hydroxylated α-cristobalite SiO2(101) with 4.9 single silanols per nm², reaction O-H* + CrO2Cl2 → O-CrO2Cl* + HCl (first ligand exchange), cell cross-section 1.63 nm² parallel to the surface; rev-vdW-DF2//r2SCAN+rVV10 (remark: not checked against measurements); adsorption energy before reaction (negative if bound) -0.36 eV; reaction energy (from the separated reactants to the separated products) 0.02 eV; reaction energy (from the separated reactants to the adsorbed products, before desorption) -0.15 eV; desorption energy of the gaseous product 0.17 eV